Computed values

La2Y3Pd2 [#2] by DFT-r2SCAN => N(E) within ~0.4 eV of EF 1.141 states/eV per atom